Crystal & System & Method & Remark & Result \\
\hline
W (110), bare & reaction [C4H11O3Si]* + Mo(CO)6 → [C4H11O3Si]Mo(CO)5* + CO at a full inhibitor layer of butyltrihydroxysilane (bound by Si(nBu)(OH)3 → SiC4H11O3* + ½ H2; 5.4 per nm²), less one molecule per cell,, slab cell with a surface area of 1.48 nm² & optB88-vdW//r2SCAN+rVV10 & not checked against measurements; from a constrained structure, not a true saddle; the reference layer relaxed to a lower form; the top may be a constrained point on the way into the layer & ETS relative to the separated reactants 2.14 eV \\
cubic boron nitride & C interstitial defect (Cᵢ) & G0W0@r2SCAN + r2SCAN relaxation energies & a lower state may be missing; a charge may not be stable; the host's gap may be too narrow; not converged with the cell's size; not checked against measurements & trap level Et − Ev (1-/2-) 6.06 eV \\
8-formula-unit perovskite CaTiO₃ cell containing 1 Y in place of Ti and 1 H on interstitial sites & relaxed to zero stress, lowest-energy configuration sampled, SG P1 & HSE06 on r2SCAN+rVV10 geometries & not checked against measurements & theoretical VBM–CBM gap 4.1 eV \\
bare (001) surface of C54-TiSi₂ & surface Ti atom (bonded to 8 Si, and to C of the adsorbate; level with the adsorbate-free surface's top heavy atom) beside intact adsorbed C2H6, surface coverage 0.64 nm⁻² & r2SCAN+rVV10 & the thin slab distorts; the surface is metastable, as it has a lower form & minimum bond distance r_min(Ti–Si) 2.55 Å; Ti-Si bond length (max) 2.90 Å; Ti–C bond length to the adsorbate 2.74 Å \\
amorphous In-Zn-O with In:Zn = 1:2 & Zn atom (bonded to 4 O; 3.57 Å from the defect) at an O vacancy holding two H (charge +2; as one H on metal and a hydroxyl; the missing O was bonded to 2 In and 2 Zn; nearest metals Zn at 2.0 Å, In at 2.1 Å, In at 2.6 Å, Zn at 3.0 Å and Zn at 3.0 Å) & LAK on r2SCAN geometries & such values missed their lab check; a learned potential made the glass & nuclear quadrupole coupling constant C_Q of ⁶⁷Zn 23.0 MHz \\
In-Ga-Zn oxide (amorphous, 5:1:6 metal atomic ratio) & O atom (neighbours Zn at 1.90 Å (which has 3 O), Zn at 1.90 Å (4 O), In at 2.06 Å (6 O); 3.2 Å from the defect) at an O vacancy holding one H (charge -1; as H on metal; the missing O was bonded to 1 In, 1 Ga and 1 Zn; nearest metals In at 1.7 Å, In at 2.0 Å, In at 2.3 Å, Zn at 2.3 Å and Zn at 3.7 Å) & r2SCAN ΔSCF & not checked against measurements; a learned potential made the glass; the structure isn't a minimum in HSE06; metals trap two of the electrons, and in HSE06 such forms are almost never as stable as charge +1; without the cell's charged background, about 0.2 eV higher per unit of positive charge & ΔBE(O 1s) relative to the O mean in the defect-free film -0.36 eV \\
gaseous HfCpH3 & name: (cyclopentadienyl)trihydridohafnium & ωB97M-V without VV10//ωB97X-D3(BJ) & - & μ_tot 2.45 D \\
monoclinic gallia & N-for-O substitution (N_{O}), 3-coordinated O site shared by two Ga tetrahedra, net charge +1, nitrogen shifted off the lattice site, phonon–carrier scattering omitted, N_defect = 1×10^20 cm^-3 & HSE06 (partly with r2SCAN force constants) + T-matrix and Boltzmann transport & the same calculation in r2SCAN missed its lab check on dopants that give free carriers; the defect's scattering is probably a little low; the longest shear waves are probably too slow & average defect scattering rate of 1 THz phonons from the force-constant difference alone 0.16 ns⁻¹ \\
unpassivated a-HfO₂ slab without adsorbates & butanethiol adsorbed, 1.19 nm² periodic slab, gas held at 10 Pa & transition-state theory on HSE06-D3(BJ)//r2SCAN+rVV10 & not checked against measurements; one patch of a glass that a learned potential made & log10 of the equilibrium site occupancy (fraction of sites) by the intact molecule at 250 °C, neglecting reactions 0.0 \\
CrB-type AlHf & - & r2SCAN with spin–orbit coupling + Boltzmann transport & the same calculation in r2SCAN missed its lab check & a-axis phonon-limited resistivity at 295 K 14.8 micro-ohm cm; b-axis phonon-limited resistivity at 295 K 41.9 micro-ohm cm; electron-phonon resistivity at 295 K along [001] 36.3 micro-ohm cm; orientationally averaged phonon-limited resistivity at 295 K 25.2 micro-ohm cm \\
the aqueous cleavage of the B-N bond of B(OH)2-NHSiH3 (a cluster model of SiBN) by HF & 3 further explicit waters, etchant at 1 mol/L, associative path & ωB97M-V/C-PCM//B3LYP-D4 & this method missed its lab check; the change with temperature is unreliable & log10 of the Eyring rate constant per bond (s⁻¹) at 80 °C and 1 M etchant -0.4 \\
gas-phase ion-pair formation e⁻ + NbO(OMe) → Nb(OMe)⁺ + O⁻ + e⁻ & - & ωB97M-V//ωB97X-D3(BJ) & not checked against measurements & thermochemical threshold Eth(0 K) 12.01 eV \\